Calculated properties

When tetrakis(tert-butoxo)hafnium adsorbed on a full inhibitor layer of butylphosphonic acid (bound by BuPO3H2 + OH* → PC4H10O3* + H2O; 3.4 per nm²) on amorphous SiO2 with 4.1 OH per 100 Å² of surface (cell footprint 1.45 nm², gas pressure set to 10 Pa) is calculated with transition-state theory on rev-vdW-DF2//r2SCAN+rVV10 (remark: not checked against measurements; crowded by its periodic images; one patch of a glass that a learned potential made; the slab has a lower form; with estimated vibrations), the log10 of the equilibrium fractional coverage by the intact molecule, ignoring reactions (250 °C) is -9.1.

We ran transition-state theory on optB88-vdW//r2SCAN+rVV10 on bis(cyclopentadienyl)dimethylhafnium adsorbed on a full inhibitor layer of acetic acid (bound by AcOH + OH* → C2H3O2* + H2O; 6.7 per nm²), less one molecule per cell, on amorphous HfO2 with 6.7 OH per nm² (1.19 nm² cell, gas at 10 Pa) (remark: not checked against measurements; one patch of a glass that a learned potential made; with estimated vibrations) and found that its log10 of the equilibrium fractional coverage by the intact molecule, ignoring reactions (250 °C) is -5.9.